DFT results

Task: estimate the vdW-DF3-opt2 result for orthorhombic Bi₂S₃.
Answer: elastic constant C33 69.1 GPa, elastic constant C44 33.0 GPa and elastic constant C66 10.0 GPa

Q: What does mTASK give for BaMnO₃ [P6₃mc, hexagonal] (cell and ions relaxed in r2SCAN+U)?
A: The theoretical least direct gap is 3.09 eV.

Q: What does r2SCAN0 give for RbPb₂Cl₅ [P2₁/c, monoclinic]?
A: The lattice constant a is 8.996 Å, the lattice constant b is 8.062 Å, the lattice constant c is 12.600 Å and the cell angle β is 90.18 degrees.

Task: estimate the B3LYP result for CsTmZnTe₃ [Cmcm, orthorhombic].
Answer: formation energy -1.32 eV/atom